DFT results

1. t-ZrO₂(100), 9.1 Å thin film: PBEsol calculated minimum direct band gap 3.105 eV [measured: ZrO2 (tetragonal, P42/nmc): smallest direct gap = 5.87 eV (film, nanostructure, 5 nm layers in Al2O3 nanolaminate, Al2O3 absorption subtracted, optical transmission and reflection)]
2. chalcopyrite BeSiN₂(110) (#122), 7.2 Å thin film: HSE06 calculated minimum direct band gap 3.836 eV